Task: estimate the HSEsol result for intermetallic IrPtNi3Al5(110) [#99] (4.1 Å thick film).
Answer: density of states within about 0.2 eV of the Fermi energy 0.434 states/eV per atom

Task: estimate the r2SCAN meta-GGA result for the (001) surface plane of Ti2VSi6 (titanium vanadium silicide) [#21] (12.9 Å thick film).
Answer: density of states within about 0.2 eV of the Fermi energy 0.527 states/eV per atom

Q: What does HSE06 hybrid DFT give for intermetallic NbCu2(10-10) [#194] (8.4 Å thick film)?
A: The density of states within about 0.2 eV of the Fermi energy is 0.667 states/eV per atom.

Task: estimate the DFT (PBEsol) result for the (010) surface plane of TaFeGe (tantalum iron germanide) [#62] (3.8 Å thick film).
Answer: density of states within about 0.2 eV of the Fermi energy 0.808 states/eV per atom, electron spin polarization in an energy window around E_F -48.89 % and maximum local spin moment 1.144 Bohr magnetons

Q: What does r2SCAN meta-GGA give for the (11-20) surface of Cr4AuGeC2 [P-6m2] (7.2 Å film) (remark: doubtful)?
A: The density of states within about 0.2 eV of the Fermi energy is 0.636 states/eV per atom, the electron spin polarization in an energy window around E_F is 32.65 % and the maximum local spin moment is 3.023 Bohr magnetons.

Q: What does r2SCAN meta-GGA give for a (10-11) slab of intermetallic PtAg2 (around 11 Å thick, {511} surface in the parent cubic setting, substitutional Pd on the outermost Ag sites)?
A: The density of states within about 0.2 eV of the Fermi energy is 0.491 states/eV per atom.

Q: What does optPBE-vdW give for a (10-10) slab of intermetallic TiCr2 (thickness ~8 Å, Mn replacing the outermost Cr atoms)?
A: The density of states within about 0.2 eV of the Fermi energy is 1.140 states/eV per atom, the electron spin polarization in an energy window around E_F is -0.07 % and the maximum local spin moment is 2.127 Bohr magnetons.

Task: estimate the DFT (PBEsol) result for intermetallic Mn2Pt6Ni(001) [#69] (17.4 Å thick film) (remark: not the ground state).
Answer: density of states within about 0.2 eV of the Fermi energy 1.032 states/eV per atom, electron spin polarization in an energy window around E_F 36.29 % and maximum local spin moment 3.854 Bohr magnetons

Q: What does DFT (PBEsol) give for a (100) slab of intermetallic Au3CuIn (approximately 8 Å thick, indexed in the ordered unit cell, with Ga on the outermost In sites)?
A: The density of states within about 0.2 eV of the Fermi energy is 0.332 states/eV per atom.

Q: What does DFT (PBEsol) give for intermetallic VPd(100) [#129] (18.3 Å thick film)?
A: The density of states within about 0.2 eV of the Fermi energy is 1.115 states/eV per atom.

Q: What does DFT-LDA give for a freestanding sheet of Ni3GeTe2 [#194] (2-layer stack)?
A: The density of states within about 0.2 eV of the Fermi energy is 0.585 states/eV per atom.

Q: What does r2SCAN+rVV10 give for the (010) surface plane of HfTiV2O8 (hafnium titanium vanadium oxide) [#65] (9.9 Å thick film)?
A: The density of states within about 0.2 eV of the Fermi energy is 0.217 states/eV per atom, the electron spin polarization in an energy window around E_F is 100 % and the maximum local spin moment is 1.111 Bohr magnetons.